[r2SCAN+rVV10] TlBaI₃ (thallium barium iodide) [No. 63]: mass per unit volume = 5.24 g/cm^3, energy relative to the most stable decomposition products = 63 meV/atom, E_coh = 3.27 eV per atom